{"compound": "monoclinic Ni3O8Zn2", "space_group": "No. 12", "method": "r²SCAN+U", "electron effective mass [m0]": 1.70}